r²SCAN, contact part run on Rb4FeCrO8 [Cm] finished: Fermi contact hyperfine field at Fe = 7.0 T